Zr5InBi3 (P63/mcm) | DFT (r2SCAN) | color coordinate L* 76 | color coordinate a* 4 | CIELAB b* (+ yellow, − blue) 4 | C* value in CIELAB color space 6
AgF$_{6}$Ni (#14) | r2SCAN+U shifted to the HSE06 gap | refractive index (589 nm, 13° from c) 3.53 | index of refraction along b at a wavelength of 589 nm 3.65 | refractive index at 589 nm for light polarized at 22° to a 3.94
CMgNi$_{2}$Rh (#123) | DFT (r2SCAN) | distance between the nearest nickel and carbon atoms 1.90 Å | distance between the nearest rhodium and carbon atoms 2.00 Å | distance between the nearest magnesium and rhodium atoms 2.69 Å
Ge$_{2}$La$_{5}$Pt (#55) | DFT (r2SCAN) (remark: metallic, and in good metals electrons carry most of the heat) | bulk-to-shear modulus ratio 2.05 | v$_{l}$ 3.53 km s⁻¹ | transverse sound velocity 1.92 km s⁻¹ | mean sound velocity v$_{m}$ 2.14 km s⁻¹ | Debye characteristic temperature 206 K | minimum phonon thermal conductivity 0.43 W/(m K)
gold(I) fluoride (AuF) (#11) | hybrid DFT (HSE06) | calculated E$_{g}$^dir 0.46 eV | calculated band gap in the presence of spin-orbit coupling 0.22 eV | calculated minimum direct band gap with spin-orbit coupling 0.52 eV
Cu3(PO4)2 (P21/c) | r2SCAN+U | distance between the nearest phosphorus and oxygen atoms 1.51 Å | distance between the nearest copper and oxygen atoms 1.90 Å
AsCsO$_{6}$W (#46) | DFT (r2SCAN) | electron m* (∥ b) 1.1 m_0 | conduction-band effective mass along a 1.3 m_0 | effective electron mass in the c direction 2.4 m_0
cubic dititanium carbide | DFT (r2SCAN) (remark: metallic, and in good metals electrons carry most of the heat) | electron thermal conductivity k$_{e}$ at 300 K (WF law) 27 W/(m K) | bulk-to-shear modulus ratio 1.85 | v$_{l}$ 7.55 km s⁻¹ | transverse sound velocity 4.23 km s⁻¹ | mean sound velocity v$_{m}$ 4.71 km s⁻¹ | Debye characteristic temperature 591 K | minimum phonon thermal conductivity 1.6 W/(m K)